4H-ZnS in P63mc, -1.2% uniaxial strain along [11-20] by LDA -> energy relative to the unstrained cell 0.823 meV/atom, uniaxial stress, positive in tension -1.172 GPa
cubic BAs in #216, +1.5% axial strain in the [001] direction by GFN1-xTB (tight binding) -> energy relative to the unstrained cell 2.276 meV/atom, uniaxial stress, positive in tension 3.724 GPa
tetragonal AlBN2 in #115, -4.5% strain along [100], no Poisson relaxation by r²SCAN -> energy relative to the unstrained cell 34.48 meV/atom, uniaxial stress, positive in tension -31.58 GPa
orthorhombic CsLiCu2Br4 in #23, +1% axial strain in the [100] direction by PBEsol -> energy relative to the unstrained cell 0.133 meV/atom, uniaxial stress, positive in tension 0.139 GPa
LaMoN3 in Pmc21, -0.8% uniaxial strain along [010] by PBEsol -> energy relative to the unstrained cell 0.594 meV/atom, uniaxial stress, positive in tension -1.889 GPa
trigonal Bi2O2S in #164, +2% equibiaxial strain in (0001) by PET-OMat-S (machine-learned potential) -> energy relative to the unstrained cell 5.882 meV/atom, mean in-plane stress, positive in tension 2.537 GPa
orthorhombic TiGeO4 in #65, +1.5% axial strain in the [001] direction by r²SCAN -> energy relative to the unstrained cell 2.785 meV/atom, uniaxial stress, positive in tension 6.147 GPa
zincblende Si0.5Ge0.5 in #216, +1.5% axial strain in the [110] direction by WC -> energy relative to the unstrained cell 2.102 meV/atom, uniaxial stress, positive in tension 2.074 GPa
trigonal SrPtTeO6 in #149, -1.5% equibiaxial strain in (0001) by MACE-MPA-0 (machine-learned potential) -> energy relative to the unstrained cell 4.931 meV/atom, mean in-plane stress, positive in tension -3.603 GPa
3C-SiC in F-43m, +1.5% biaxial strain in the (110) plane, other dimensions held by Tersoff (force field) -> energy relative to the unstrained cell 8.198 meV/atom, mean in-plane stress, positive in tension 8.663 GPa
tetragonal CsRbGeBr4 in #107, +2% biaxial (110) strain at constant perpendicular cell length by r2SCAN+D3(BJ)-ATM -> energy relative to the unstrained cell 3.747 meV/atom, mean in-plane stress, positive in tension 0.758 GPa
LaCuO3 in R-3c, -1% biaxial strain in the (10-10) plane by HSE06 -> energy relative to the unstrained cell -32.06 meV/atom, mean in-plane stress, positive in tension -5.169 GPa
rhombohedral Pb2CdSnSe4 in #160, -0.8% axial strain in the [0001] direction by SCAN+rVV10 -> energy relative to the unstrained cell 0.457 meV/atom, uniaxial stress, positive in tension -0.412 GPa
V3Al in Pm-3n, -0.75% uniaxial strain along [110] by HSE06 (remark: doubtful) -> energy relative to the unstrained cell -5.930 meV/atom, uniaxial stress, positive in tension -0.200 GPa
tetragonal ordered Sc0.5Al0.5N in #115, +1% equibiaxial strain in (001) by PET-OMat-S+D3(BJ) (machine-learned potential) -> energy relative to the unstrained cell 1.450 meV/atom, mean in-plane stress, positive in tension 1.859 GPa
metacinnabar (HgS), +3% biaxial (001) strain at constant perpendicular cell length by r²SCAN -> energy relative to the unstrained cell 16.55 meV/atom, mean in-plane stress, positive in tension 3.183 GPa